First-principles data

With r2SCAN+rVV10, we obtain for bis(cyclopentadienyl)ruthenium adsorbed on a full inhibitor layer of butanal (bound by butanal → C4H8O*; 0.9 per nm²) on a-Si3N4 with 4.3 NH2/nm² and 4.3 NH/nm² (surface cell area 1.16 nm²) (remark: one patch of a glass that a learned potential made; the slab has a lower form) a d_min(C_molecule–H_surface) of 2.37 Å, a height of the precursor Ru atom above the topmost heavy atom of the undisturbed layer of -1.9 Å and a net Bader charge of the adsorbed molecule of 0.01 e. With r2SCAN+rVV10, we obtain for 3-hexyne adsorbed on methylated amorphous SiO2 with 2.8 Si-CH3/nm² and 1.4 OH/nm² (model of SiOCH) (surface cell area 1.45 nm²) (remark: one patch of a glass that a learned potential made; the slab may have a lower form) a d_min(C_molecule–H_surface) of 2.09 Å and a net Bader charge of the adsorbed molecule of 0.05 e.